hydroxylated m-ZrO2(-111) surface (4.5 bridging OH/nm²), tetrakis(dimethylamido)zirconium adsorbed, 1.33 nm² periodic slab model
functional: r2SCAN+rVV10
remark: includes a rearrangement of the surface
change in the cell's dipole moment on adsorption (positive if its positive end points outward): 0.26 e Å
zero-point correction to the adsorption energy: 0.22 eV
harmonic entropy of adsorption (250 °C, 1 bar): -337 J/(mol K)

bare Mo(110), tetrakis(dimethylamido)molybdenum adsorbed, 1.12 nm² cell
functional: r2SCAN+rVV10
remark: the adsorbed molecule has a nearly broken bond
change in the cell's dipole moment on adsorption (positive if its positive end points outward): 1.07 e Å
change in work function on adsorption: -1.78 eV
zero-point correction to the adsorption energy: 0.03 eV
harmonic entropy of adsorption (250 °C, 1 bar): -273 J/(mol K)

bare W(110), H2 adsorbed on a full inhibitor layer of 3-hexyne (bound by hexyne → C6H9* + ½ H2; 3.4 per nm²), 1.48 nm² cell
functional: r2SCAN+rVV10
change in the cell's dipole moment on adsorption (positive if its positive end points outward): 0.02 e Å
change in work function on adsorption: -0.03 eV
zero-point correction to the adsorption energy: 0.12 eV
harmonic entropy of adsorption (250 °C, 1 bar): -115 J/(mol K)

methylated amorphous SiO2 (a model of SiOCH), with 2.8 Si-CH3 and 1.4 OH per nm², acetylacetone (enol) adsorbed, 1.45 nm² cell
functional: r2SCAN+rVV10
remark: one patch of a glass that a learned potential made; the slab may have a lower form
change in the cell's dipole moment on adsorption (positive if its positive end points outward): 0.14 e Å
zero-point correction to the adsorption energy: 0.06 eV
harmonic entropy of adsorption (250 °C, 1 bar): -179 J/(mol K)

pristine (100) surface of TiC, MoCl5 adsorbed, 1.21 nm² periodic slab model
functional: r2SCAN+rVV10
change in the cell's dipole moment on adsorption (positive if its positive end points outward): -0.99 e Å
change in work function on adsorption: 1.52 eV
zero-point correction to the adsorption energy: 0.04 eV
harmonic entropy of adsorption (250 °C, 1 bar): -220 J/(mol K)

a-Si3N4 surface bearing 4.3 NH2 groups and 4.3 NH groups per nm², (benzene)(1,3-cyclohexadiene)ruthenium adsorbed, 1.16 nm² periodic slab model
functional: r2SCAN+rVV10
remark: one patch of a glass that a learned potential made; the slab has a lower form
change in the cell's dipole moment on adsorption (positive if its positive end points outward): 0.06 e Å
zero-point correction to the adsorption energy: 0.03 eV
harmonic entropy of adsorption (250 °C, 1 bar): -192 J/(mol K)

pristine (100) surface of TiN, tricarbonyl(cycloheptatriene)molybdenum adsorbed, 1.16 nm² periodic slab model
functional: r2SCAN+rVV10
remark: the adsorbed molecule has a nearly broken bond
change in the cell's dipole moment on adsorption (positive if its positive end points outward): -0.80 e Å
change in work function on adsorption: 1.21 eV
zero-point correction to the adsorption energy: -0.04 eV
harmonic entropy of adsorption (250 °C, 1 bar): -219 J/(mol K)

amorphous HfO2 film surface with an areal OH density of 6.7/nm², tetrakis(dimethylamido)hafnium adsorbed, 1.19 nm² periodic slab model
functional: r2SCAN+rVV10
remark: includes a rearrangement of the surface; one patch of a glass that a learned potential made
change in the cell's dipole moment on adsorption (positive if its positive end points outward): 0.10 e Å
zero-point correction to the adsorption energy: 0.15 eV
harmonic entropy of adsorption (250 °C, 1 bar): -301 J/(mol K)

clean Co(0001), acetylacetone (enol) adsorbed, 0.84 nm² periodic slab model
functional: r2SCAN+rVV10
change in the cell's dipole moment on adsorption (positive if its positive end points outward): 0.52 e Å
change in work function on adsorption: -1.10 eV
zero-point correction to the adsorption energy: -0.03 eV
harmonic entropy of adsorption (250 °C, 1 bar): -207 J/(mol K)

Cu2O(100) surface bearing 5.6 bridging OH groups per nm², representing the native oxide of copper, MoOCl4 adsorbed, 1.43 nm² periodic slab model
functional: r2SCAN+rVV10
remark: an electron probably moves on adsorption
change in the cell's dipole moment on adsorption (positive if its positive end points outward): -1.05 e Å
zero-point correction to the adsorption energy: 0.01 eV
harmonic entropy of adsorption (250 °C, 1 bar): -175 J/(mol K)

bare cubic TaN(100), distorted, bis(2,4-dimethylpentadienyl)ruthenium adsorbed, 1.54 nm² cell
functional: r2SCAN+rVV10
remark: includes a rearrangement of the surface; its electronic state is in doubt; the adsorbed molecule has a nearly broken bond; the ideal slab's distortion is peculiar to this cell
change in the cell's dipole moment on adsorption (positive if its positive end points outward): -0.04 e Å
change in work function on adsorption: -0.05 eV
zero-point correction to the adsorption energy: -0.13 eV
harmonic entropy of adsorption (250 °C, 1 bar): -234 J/(mol K)

H-passivated Ge(100)-2×1 with each dimer atom bonded to one H, butanethiol adsorbed, 1.28 nm² periodic slab model
functional: r2SCAN+rVV10
change in the cell's dipole moment on adsorption (positive if its positive end points outward): 0.20 e Å
zero-point correction to the adsorption energy: 0.02 eV
harmonic entropy of adsorption (250 °C, 1 bar): -161 J/(mol K)

bare Cu(111), bis(tert-butylimido)bis(dimethylamido)molybdenum adsorbed, 1.48 nm² cell
functional: r2SCAN+rVV10
change in the cell's dipole moment on adsorption (positive if its positive end points outward): 1.43 e Å
change in work function on adsorption: -1.74 eV
zero-point correction to the adsorption energy: 0.04 eV
harmonic entropy of adsorption (250 °C, 1 bar): -283 J/(mol K)

bare Ru(0001), benzotriazole adsorbed, 1.01 nm² cell
functional: r2SCAN+rVV10
change in the cell's dipole moment on adsorption (positive if its positive end points outward): 0.65 e Å
change in work function on adsorption: -1.21 eV
zero-point correction to the adsorption energy: -0.11 eV
harmonic entropy of adsorption (250 °C, 1 bar): -216 J/(mol K)

a-MoO3 surface (4.1 OH nm⁻²) representing the native oxide of molybdenum, bis(tert-butylimido)bis(dimethylamido)molybdenum adsorbed, 1.46 nm² periodic slab model
functional: r2SCAN+rVV10
remark: an electron probably moves on adsorption; one patch of a glass that a learned potential made; the adsorbed molecule is an ion
change in the cell's dipole moment on adsorption (positive if its positive end points outward): 1.34 e Å
zero-point correction to the adsorption energy: 0.05 eV
harmonic entropy of adsorption (250 °C, 1 bar): -227 J/(mol K)

Cl-passivated Si(100)-2×1 with each dimer atom bonded to one Cl, SiHCl3 adsorbed, 1.18 nm² periodic slab model
functional: r2SCAN+rVV10
change in the cell's dipole moment on adsorption (positive if its positive end points outward): 0.12 e Å
zero-point correction to the adsorption energy: 0.01 eV
harmonic entropy of adsorption (250 °C, 1 bar): -148 J/(mol K)